A Li interstitial (Li(i)) in cubic diamond (C) (uncharged, spin magnetic moment 1 μ_B) was studied in r2SCAN, where its minimum lithium–carbon separation r_min equals 1.62 Å, its Li–C stretching force constant for the nearest C atom equals 17.0 eV/Å², its distance between Li and its 2nd closest neighboring C atom equals 1.64 Å, its radial Li–C force constant k_r (2nd closest neighbouring C atom) equals 16.3 eV/Å², its 3rd to 4th shortest Li–C interatomic distance equals 1.69 Å and its spring constant for stretching between lithium and the 3rd to 4th closest carbon atoms equals 12.7 eV/Å².